At the DFT-r2SCAN level, TmIrGe (space group No. 62) shows an Ir–Ge nearest-neighbor distance of 2.53 Å and a Tm–Ge nearest-neighbor distance of 2.92 Å. According to DFT-r2SCAN, Fe2Pt (space group No. 12) has a DOS(EF) (with SOC) of 0.66 per eV per atom and a spin-orbit-corrected cohesive energy E_coh of 4.99 eV/atom. At the DFT-r2SCAN level, WMo3 (space group No. 166) shows a worst-axis ρ0λ of 7.15 ×10⁻¹⁶ Ω m². According to DFT-r2SCAN, La6RuRh2Pt (space group No. 146) (remark: metallic, and in good metals electrons carry most of the heat) has a Pugh's ratio B/G of 2.91, a longitudinal wave velocity of 3.11 km/s, a sound velocity vT (shear mode) of 1.51 km/s, a mean sound speed of 1.69 km/s, a Debye temperature TD of 163 K and a κ_min of 0.35 W/mK. At the DFT-r2SCAN level, Y5Sn3Se (space group No. 193) shows a net spin moment of 0.0 Bohr magnetons per atom. At the DFT-r2SCAN level, CoNi3Si4 (space group P21/m) shows an elastic constant C46 of -1.8 GPa. According to DFT-r2SCAN, NbCuIn2 (space group No. 123) has a worst-axis ρ0λ of 21.2 ×10⁻¹⁶ Ω m². At the DFT-r2SCAN level, Ca2AuGa12 (space group No. 123) shows an imaginary dielectric function ε2 (interband only) at 0.5 eV of 60, an imaginary dielectric function ε2 (interband only) at 0.75 eV of 41, an imaginary dielectric function ε2 (interband only) at 1 eV of 35, an imaginary dielectric function ε2 (interband only) at 1.25 eV of 32, an imaginary dielectric function ε2 (interband only) at 1.5 eV of 31 and an imaginary dielectric function ε2 (interband only) at 2 eV of 29. According to r2SCAN+rVV10 shifted to the HSE06 gap, LiBaSbS3 (space group Pbam) has an absorption threshold for vertical transitions at α = 1 μm⁻¹ of 2.96 eV, a calculated energy difference ΔE (absorption onset minus band gap) of 0.24 eV, an absorption threshold for vertical transitions at α = 10 μm⁻¹ of 3.34 eV, a direct absorption coefficient at 589 nm of 0.00 per μm and a theoretical maximum power conversion efficiency of a 0.5 μm thick solar cell from direct absorption of 5.0 %. At the r2SCAN+U level, K4Cu3MgF12 (space group No. 65) shows a mean atomic volume of 13 Å^3/atom. According to DFT-r2SCAN, NdIrSi3 (space group I4mm) has a rigidity modulus of 70.0 GPa, a tensile modulus of 179 GPa, a Poisson's ratio ν of 0.28, a theoretical density of 7.89 g/cc, a hydrostatic bulk modulus of 134 GPa and an elastic anisotropy (universal index) of 0.03. According to DFT-r2SCAN, Cs2RbCmF6 (space group Fm-3m) has a conduction-band density-of-states effective mass of 0.30 m_e, a NC (300 K) of 4.2e+18 cm^-3, a CB1–CB2 separation within the CBM spin channel of 1.49 eV, an energy offset to the CBM of the other spin channel of 0.11 eV, an effective mass (holes) of 29 m_e and a mh* (DOS) of 35 m_e. At the r2SCAN+rVV10 level, recoil-free γ-ray resonance absorption by tin-119 in SnBi3 (space group No. 166) shows an isomer shift (IS) at the Sn site relative to CaSnO3 or SnO2 of 2.65 mm/s, a Sn Mössbauer ΔEQ of -0.20 mm/s, a Vzz(Sn) of 2.36 ×10²¹ V/m² and a (Vxx − Vyy)/Vzz at the Sn site of 0.00. At the DFT-r2SCAN level, LaTa2Ru3 (space group No. 123) shows a worst-axis ρ0λ of 13.3 ×10⁻¹⁶ Ω m². According to DFT-r2SCAN, K2Ce(PO4)2 (space group No. 14) has a P–O nearest-neighbor distance of 1.54 Å, a Ce–O nearest-neighbor distance of 2.33 Å and a K–O nearest-neighbor distance of 2.65 Å. According to DFT-HSE06, LaTe (lanthanum monotelluride) (space group No. 194) has a calculated Eg of 0.0 eV. In the lab, LaTe (NaCl type, Fm-3m) shows a band gap of 0 eV (a metal, no gap).